crystal, space group, functional, remark, formation energy [eV per atom]
tetragonal ScZrRuAg, P4mm, vdW-DF3-opt1, doubtful: it includes the strain energy of another functional's geometry, -0.44